Computed values

Calculations on tetragonal CdSnP2(110) grown on hexagonal MoS2(0001) with r2SCAN+rVV10 yield an ideal work of separation of 0.26 J m⁻², a d_min (film–substrate) of 3.13 Å and an interface dipole of -0.07 eV.

Calculations on I-42d AgAlSe2(110) on F-43m AlAs(110) with r2SCAN+rVV10 with HSE06 band edges (remark: this method missed its lab check) yield a valence band offset ΔEv (positive if lower in the substrate) of -0.50 eV and a conduction band offset ΔEc (positive if lower in the substrate) of -0.17 eV.

With r2SCAN, we obtain for a largely disordered Ti3Ni/a-ZrO2 stack (remark: a learned potential made the glass) a work function Φ of the detached electrode of 3.532 eV and an unrelaxed Wad of 4.471 J m⁻².

With r2SCAN+rVV10, we obtain for zircon-type ZrSiO4(110) grown on orthorhombic Al4CO4(010) an ideal work of separation of 1.10 J m⁻², a d_min (film–substrate) of 1.86 Å and an interface dipole of 0.52 eV.